First-principles data

Q: What does DFT (LDA) give for CoSe [P63/mmc]?
A: The wavenumber of the lowest-lying optical phonon at the Brillouin zone centre (negative if imaginary) is 110.5 cm-1.

Q: What does SevenNet-l3i5 (machine-learned potential) give for Pr₂TiCoO₆ [Fm3̄m]?
A: The wavenumber of the lowest-lying optical phonon at the Brillouin zone centre (negative if imaginary) is -262.1 cm-1.

Q: What does DFT-PBEsol give for SrPbTi₂O₆ [Pmm2] (+3% shear deformation between [001] and [100])?
A: The wavenumber of the lowest-lying optical phonon at the Brillouin zone centre (negative if imaginary) is 62.45 cm-1, the mean high-frequency relative permittivity is 6.569 and the zero-frequency electronic refractive index (directional average) is 2.563.
Experiment gives Pb0.5Sr0.5TiO3 (alloy) a refractive index of 2.27 (film, at 532 nm).

Task: estimate the DFT-r2SCAN result for a sheet of MoSSe.
Answer: wavenumber of the lowest-lying optical phonon at the Brillouin zone centre (negative if imaginary) 131.4 cm-1

Task: estimate the PET-OMat-S (machine-learned potential) result for Ge9C [Imm2].
Answer: wavenumber of the lowest-lying optical phonon at the Brillouin zone centre (negative if imaginary) 64.15 cm-1

Q: What does DFT-PBEsol give for AlIn₂GaAs₄ [P4̄2m] (uniaxial [001] strain of +1.6%, laterally clamped)?
A: The wavenumber of the lowest-lying optical phonon at the Brillouin zone centre (negative if imaginary) is 50.10 cm-1.

Task: estimate the DFT-r2SCAN result for GaZnInO₄ [R3m].
Answer: wavenumber of the lowest-lying optical phonon at the Brillouin zone centre (negative if imaginary) 90.05 cm-1

Q: What does DFT-PBEsol give for SnGe3 [P3m1]?
A: The wavenumber of the lowest-lying optical phonon at the Brillouin zone centre (negative if imaginary) is 35.55 cm-1.